Calculations on a substitutional tin impurity at the antimony site (Sn_{Sb}) in Sr2Rh5Sb4 (space group Fmmm, orthorhombic) (1 of 12 replaced) with PBEsol yield a substitution energy of -0.1 eV.